First-principles data

unsupported (011) nanosheet comprising 8 cationic layers of orthorhombic Pca21-HfO₂, c as the polar axis, uptake of 2 H₂O per surface in a 37 Å² cell; one-shot HSE06 on r²SCAN+rVV10 orbitals and geometries (remark: this method missed its lab check; sensitive to the arrangement of H; the k-mesh can miss a band edge); ionisation energy I from bulk Ev at the surface with positive bound charge: 5.45 eV; ionization energy from the bulk VBM at the negative polar surface: 7.88 eV
free-standing (001) slab of tetragonal (P42/nmc) ZrO₂ with 6 cation layers, hkl in the 3.6 × 3.6 × 5.2 Å cell setting, 2 HCl/26 Å² adsorbed on each face; r²SCAN+rVV10 (remark: the same calculation in HSE06 missed its lab check; sensitive to the arrangement of H; the k-mesh can miss a band edge); ionization energy from the bulk VBM averaged over both surfaces: 9.22 eV
(0001) slab in vacuum with 3 cation layers cleaved from bulk wurtzite GaN (space group P6_3mc), adsorption of OH⁻ at the positive polar face and H⁺ at the opposite face, each at an areal density of 3 per 35 Å², 2×2 cell; HSE06 on r²SCAN+rVV10 geometries (remark: not checked against measurements; sensitive to the arrangement of H; the k-mesh can miss a band edge); surface ionization energy at the positive end of the polarization: 7.47 eV; E_vac − E_VBM at the negative polar surface: 4.95 eV; electron affinity (EA) on the face with positive polarisation charge: 4.15 eV; electron affinity χ of the negatively poled surface: 1.63 eV; calculated bandgap (counting any surface states): 3.31 eV
a free-standing (110) film of 8 cation layers cut from monoclinic (P21/c) Hf0.5Zr0.5O2, Hf and Zr in alternate planes, in-plane lattice relaxed, with areas as cut, bare; HSE06 on r²SCAN+rVV10 geometries (remark: not checked against measurements; the k-mesh can miss a band edge); mean IE of the two faces: 6.76 eV; EA (average of both surfaces): 1.56 eV; calculated bandgap (counting any surface states): 5.21 eV
unsupported monoclinic θ-Al₂O₃(001) film (C2/m, 6 cation layers), planes indexed in a 11.8 × 2.9 × 5.6 Å lattice, strained by +2% along both in-plane axes, bare surfaces; r²SCAN+rVV10 (remark: the same calculation in HSE06 missed its lab check; the k-mesh can miss a band edge); ionization energy from the bulk VBM averaged over both surfaces: 9.72 eV
a free-standing (001) film of 6 cation layers cut from brookite (Pbca) TiO2, indexed on a 9.2 × 5.4 × 5.1 Å cell, with 1 H2O taken up on each face per 50 Å² cell; one-shot HSE06 on r²SCAN+rVV10 orbitals and geometries (remark: not checked against measurements; sensitive to the arrangement of H; the k-mesh can miss a band edge); mean IE of the two faces: 8.32 eV
isolated slab of 6 cation layers cleaved from bulk α-Ga₂O₃ (corundum, R3̄c) along the (112̄0) plane, hkl in the 5.0 × 5.0 × 13.4 Å cell setting, 4 H₂O/39 Å² adsorbed on each face; one-shot HSE06 on r²SCAN+rVV10 orbitals and geometries (remark: this method missed its lab check; some molecules are loosely bound and turn easily; sensitive to the arrangement of H; the k-mesh can miss a band edge); bulk-referenced ionization potential on the side with the higher vacuum level: 8.11 eV; IE from the bulk valence band edge (lower-E_vac face): 8.08 eV
unsupported (001) nanosheet comprising 6 cationic layers of orthorhombic Pca21-HfO₂, polar axis c, 1×2 cell, with 2 × (OH⁻ added on the positive face and H⁺ added on the negative face), doped with 1 Ta for Hf and 1 N for O per 52 Å² cell, dopants in the outermost cation layer at the polarization's positive face; one-shot HSE06 on r²SCAN+rVV10 orbitals and geometries (remark: not checked against measurements; includes a lasting rearrangement of the host; sensitive to the arrangement of H; the k-mesh can miss a band edge); surface ionization energy at the positive end of the polarization: 7.16 eV; E_vac − E_VBM at the negative polar surface: 6.64 eV; electron affinity (EA) on the face with positive polarisation charge: 1.80 eV; electron affinity χ of the negatively poled surface: 1.29 eV; calculated bandgap (counting any surface states): 5.35 eV